Calculated properties

formula  symmetry  theory  result
monoclinic Ga₂InNSbAs  No. 8  r²SCAN  mean distance from As to its 4 nearest neighbours 2.521 Å
monoclinic In₅P₂As₂Sb  No. 8  r²SCAN  mean distance from As to its 4 nearest neighbours 2.649 Å
Au2AsPSe8  P1  r2SCAN+D3(BJ)  mean distance from As to its 4 nearest neighbours 2.335 Å
monoclinic In₆PSb₄As  No. 5  r²SCAN  mean distance from As to its 4 nearest neighbours 2.664 Å; mean distance from Sb to its 4 nearest neighbours 2.826 Å